{"formula": "ordered Hf0.5Ti0.5O2", "sg": "#119", "xc": "DFT (PBEsol)", "cell volume per atom [Å3/atom]": 12.6}
{"formula": "Pb2HfNbO6", "sg": "#123", "xc": "MACE-MPA-0 (machine-learned potential)", "cell volume per atom [Å3/atom]": 14.1}
{"formula": "SrCaTi2O6", "sg": "I-42m", "xc": "rigid-ion Morse (force field)", "cell volume per atom [Å3/atom]": 11.7}
{"formula": "ordered In0.5GaAl0.5O3", "sg": "#146", "xc": "MACE-MPA-0 (machine-learned potential)", "cell volume per atom [Å3/atom]": 10.3}
{"formula": "ordered In0.5Ga0.5Bi", "sg": "#115", "xc": "DFT (PBEsol)", "cell volume per atom [Å3/atom]": 27.3}
{"formula": "ordered Al0.125In0.375Ga0.5Sb", "sg": "#8", "xc": "MACE-MPA-0 (machine-learned potential)", "cell volume per atom [Å3/atom]": 32.1}
{"formula": "ordered In0.375Ga0.625As", "sg": "#38", "xc": "GFN1-xTB (tight binding)", "remark": "doubtful: the cell isn't fully relaxed", "cell volume per atom [Å3/atom]": 24.5}
{"formula": "Cs2NaBr3", "sg": "#164", "xc": "DFT (PBEsol)", "cell volume per atom [Å3/atom]": 38.9}
{"formula": "wurtzite aluminum monophosphide", "sg": "#186", "xc": "DFT (PBEsol)", "cell volume per atom [Å3/atom]": 20.5}
{"formula": "Tl2SrPbI6", "sg": "C2/m", "xc": "PET-MAD-S 1.6 (machine-learned potential)", "cell volume per atom [Å3/atom]": 43.0}
{"formula": "PbGe", "sg": "#216", "xc": "MACE-MPA-0 (machine-learned potential)", "cell volume per atom [Å3/atom]": 32.1}
{"formula": "LaYO3", "sg": "P3m1", "xc": "DFT (PBEsol)", "cell volume per atom [Å3/atom]": 14.7}